Calculated properties

tetragonal cesium cadmium sulfide Cs2Cd3S4 (P42/mcm, no. 132) by r²SCAN+rVV10 => net magnetic moment 0.00 μB/atom
hexagonal Hf12C8As5 (P-6m2, no. 187) by r²SCAN => net magnetic moment 0.00 μB/atom